| formula | case | theory | remark | ΔE_B(O 1s) with respect to the pristine-film O average [eV] |
|---|---|---|---|---|
| amorphous InGaZnO4 of low density (4.75 g/cm³) | O atom (neighbours In at 2.09 Å (which has 5 O), In at 2.12 Å (5 O), In at 2.15 Å (4 O); 2.46 Å from the defect) at an O vacancy (charge 0; the missing O was bonded to 3 In; nearest metals In at 1.7 Å, In at 1.9 Å, In at 2.0 Å, Zn at 3.1 Å and Zn at 3.4 Å) | HSE06 ΔSCF on r2SCAN geometries | not checked against measurements; a learned potential made the glass | -0.78 |